{"compound": "Sn2AuPdLa (100)", "space_group": "P4/nmm, #129", "system": "9.2 Å film", "method": "r2SCAN+SOC", "density of states N(E) averaged over approximately EF ± 0.2 eV [states/eV per atom]": 0.565}
{"compound": "H2P2ZrO6", "space_group": "P-3", "system": "sheet, 2 layers", "method": "TASK", "theoretical min. direct gap [eV]": 6.059}
{"compound": "Ga2InTlPd8Nb4", "space_group": "Fmmm, #69", "method": "PET-MAD-S 1.6 (machine-learned potential)", "polycrystalline transverse sound velocity [km/s]": 1.985, "ΘD (elastic) [K]": 262.0}
{"compound": "HgTl2SiTe4 (001)", "space_group": "I-42m, #121", "system": "7.0 Å film", "method": "HISS", "theoretical Eg [eV]": 0.00}
{"compound": "Sr2Sb2Te", "space_group": "I4/mmm", "system": "(100) surface, 6.4 Å film", "method": "r2SCAN", "surface formation energy [J/m^2]": 0.85}
{"compound": "Ru3Nb2Ti (10-10)", "space_group": "P-3m1, #164", "system": "11.4 Å film", "method": "HISS", "work function φ [eV]": 3.80}
{"compound": "Ni10Mg2As3P", "space_group": "C2, #5", "method": "PET-OMat-S (machine-learned potential)", "bulk modulus K [GPa]": 137}
{"compound": "Ti3RhCu2", "space_group": "P4/mmm, #123", "method": "PBEsol", "volume [Å^3/atom]": 14.1}